DFT results

compound; space group; functional; remark; Zn₅SSe₄–Mg₅SSe₄ mixing energy (I-4 endmembers as reference) [meV atom⁻¹]
triclinic ordered Mg₀.₄Zn₀.₆S₀.₂Se₀.₈; P1, no. 1; hybrid DFT (HSE06); doubtful: it includes the strain energy of another functional's geometry; 11.47